Calculated properties

With rev-vdW-DF2, we obtain for CCO adsorbed on the Ru(10-15) surface (remark: this method missed its lab check) a formation energy relative to CH4(g), H2O(g) and H2(g) of 2.08 eV.